When an O atom (bonded to 1 Si at 1.63 Å, 1 Al at 2.03 Å and 1 Ga at 2.03 Å; bonded to the added Si; 0.9 Å into the amorphous InGaZnO4 from the interface) at Si on Ga's site with added H (charge +2; 2.2 Å into the amorphous InGaZnO4 from the interface) in a stack of Al2O3 on InGaZnO4 (both amorphous) is calculated with PBEsol ΔSCF on HSE06 geometries (remark: atoms' shifts narrowly missed their lab check; one small model of the interface; includes a wider rearrangement of the stack), the E_B(O 1s, with defect) − E_B(O 1s, same atom without defect) is 1.56 eV, the O 1s core-level shift in the initial-state approximation, with respect to the same atom in the absence of the defect is 1.20 eV and the O 1s chemical shift due to final-state effects, relative to the same atom in the defect-free system is 0.36 eV.

When the Ru(0001) surface carrying 5.3 adsorbed hydrogen atoms per nm², with no termination before adsorption (surface unit cell of 0.76 nm²) is calculated with r²SCAN+rVV10, the mean Bader charge on adsorbed H coordinated to 3 Ru at the fcc site is -0.29 e and the mean bonded H–Ru interatomic distance for added hydrogen occupying an fcc hollow and attached to 3 Ru is 1.892 Å.